DFT results

Task: estimate the r²SCAN result for the recoil ejection of O from the surface of fluorinated monoclinic HfO2(-111), with 18.3 F per nm² (kick along the outward normal to the O atom, which has 3 O-Hf bonds to the surface and lies 1.84 Å below the highest atom, 1.31 nm² cell at 0 K).
Answer: mean length of its O-Hf bonds to the surface (before the kick) 2.04 Å, Bader charge of the kicked O (before the kick) -1.24 e and mean Bader charge of the Hf bonded to it (before the kick) 2.72 e